First-principles data

Task: estimate the GW (G0W0@r2SCAN) result for chalcopyrite magnesium germanium diphosphide.
Answer: calculated bandgap 2.14 eV
Measurements on MgGeP2 (sphalerite, F-43m) find a band gap of 2.0 eV.

Q: What does GGA-PBEsol give for Li₂GeI₄ (space group C2/m)?
A: The calculated direct band gap is 1.971 eV.

Q: What does HSE give for ordered Mo₀.₇₅W₀.₂₅O₃ (space group Pm)?
A: The calculated bandgap is 2.58 eV.

Q: What does HISS give for Hf₂ZnIn (space group P4/mmm)?
A: The calculated bandgap is 0.00 eV.

Q: What does r2SCAN-L give for K₂HfTeO₆ (space group Fm-3m) (+1.2% uniaxial strain along [001])?
A: The total energy per atom referenced to zero strain is 1.767 meV per atom and the tension-positive uniaxial stress is 4.027 GPa.

Task: estimate the AM05 result for Rh (space group I4/mmm).
Answer: electronic DOS in a window of about ±0.2 eV centered on the Fermi energy 1.536 states/eV per atom and mean Fermi velocity ⟨v_F⟩ 5.118 10⁵ m/s

Q: What does r²SCAN give for alpha-B (space group R-3m) (-2.4% biaxial strain in the (0001) plane) (remark: without LO-TO splitting)?
A: The highest optical phonon frequency at Γ is 1222 cm⁻¹.

Task: estimate the HSE result for ordered Cd₀.₅Hg₀.₅S (space group Cm) (on the lattice of MgHgS2).
Answer: nearest-neighbor distance averaged over all atoms 2.501 angstrom and avg. NN distance at the Cd site (4 neighbors) 2.498 angstrom

Q: What does HSE give for BaZnAlSi₂ (space group I-4m2)?
A: The calculated bandgap is 0.00 eV.

Q: What does GGA-PBEsol give for Cs₂Li₂SeTe (space group P4mm)?
A: The bulk modulus B_0 is 19 GPa.

Task: estimate the DFT-LDA result for delafossite PdCoO2 (space group R-3m) (+2.4% biaxial strain in the (0001) plane, other dimensions held).
Answer: electronic DOS in a window of about ±0.2 eV centered on the Fermi energy 0.184 states/eV per atom, mean Fermi velocity ⟨v_F⟩ 4.745 10⁵ m/s, total energy per atom referenced to zero strain 16.41 meV per atom and half-trace of the in-plane stress tensor (compression negative) 10.99 GPa

Task: estimate the r2SCANh result for CsRbKBi (space group F-43m).
Answer: calculated direct band gap 1.266 eV

Task: estimate the GGA-PBEsol result for Ta₅W (space group P-3m1) (remark: without LO-TO splitting).
Answer: highest optical phonon frequency at Γ 180 cm⁻¹

Q: What does GGA-PBEsol give for Pb₄CdSnSe₆ (space group P-3m1)?
A: The average volume per atom is 27.0 Å³ per atom.

Task: estimate the PET-OMAD-S (machine-learned potential) result for NbW3 (space group P4/mmm).
Answer: bulk modulus B_0 258 GPa

Task: estimate the GGA-PBEsol result for HgTlAs₃O₆ (space group R3).
Answer: lowest optical phonon frequency at Γ (imaginary shown as negative) 38.04 cm⁻¹, mean high-frequency relative permittivity 4.691, orientationally averaged refractive index in the long-wavelength limit 2.166 and Δn (n_e − n_o) -0.150